Compound  System  Functional  Remark  lg(k$_{fwd}$/s⁻¹) at 200 °C  lg(k$_{fwd}$/s⁻¹) at 300 °C  lg(k$_{fwd}$/s⁻¹) at 400 °C  log10 of the reverse rate constant in s⁻¹ at 300 °C, per site at unit coverages  log10 of the reactive uptake coefficient at 300 °C, excluding site blocking by the layer
the reaction CO2* → CO* + O* on Rh(211) precovered with 7.5 O per nm²  1.07 nm² cell  harmonic transition-state theory on r2SCAN+rVV10//rev-vdW-DF2  the same calculation in rev-vdW-DF2 missed its lab check on clean surfaces' barriers; the barrier may be too high, as the path starts above the reactants' lowest state; the layer rearranges into a higher form than its reference, and a lower one may exist; the slab's lower magnetic state isn't used  0.5  2.3  3.6  7.5  -8.5